Computed values

Within transition-state theory on r2SCAN+rVV10, the reaction [C4H9O3P]H* + Hf(NMe2)4 → [C4H9O3P]Hf(NMe2)3* + HNMe2 (Hf(NMe2)4 = tetrakis(dimethylamido)hafnium) at a full inhibitor layer of butylphosphonic acid (bound by BuPO3H2 + OH* → PC4H10O3* + H2O; 3.4 per nm²) on amorphous SiO2 with 4.1 OH/nm² (A = 1.45 nm², P = 10 Pa) (remark: not checked against measurements; a chelated product may be lower; from a constrained structure, not a true saddle; one patch of a glass that a learned potential made; the slab has a lower form; the top may be a constrained point on the way into the layer; with estimated vibrations) is found to have a log10 of the site-normalized net reaction rate in s⁻¹ at 150 °C, with competing channels neglected of -0.2, a log10 of the site-normalized net reaction rate in s⁻¹ at 250 °C, with competing channels neglected of -1.2 and a log10 of the site-normalized net reaction rate in s⁻¹ at 350 °C, with competing channels neglected of -1.8.